With GGA-PBEsol, we obtain for SrPbAl4Te8 [P422] a mean electron effective mass of 0.27 electron masses. Calculations on Pb3ZrSn2O9 [Cmmm] with GGA-PBEsol yield a mean electron effective mass of 0.31 electron masses.